First-principles data

With GGA-PBE, we obtain for Ga3IrU2 [Pmma] a formation enthalpy of -0.34 eV per atom.

With r²SCAN, we obtain for Fe3Na2O4N [P21] a formation enthalpy of -1.42 eV per atom.

Calculations on Ti2NCl2 [P-3m1] with rev-vdW-DF2 yield a formation enthalpy of -1.86 eV per atom.

Calculations on TcMnO3 [R-3] with r2SCAN+U+rVV10 yield a formation enthalpy of -1.86 eV per atom.